First-principles data

Calculations on C24H20FeN10O2 [P-1] with r²SCAN+rVV10 yield an elastic stiffness C45 of -11.9 GPa, an elastic stiffness C46 of 1.5 GPa and an elastic stiffness C56 of -2.2 GPa.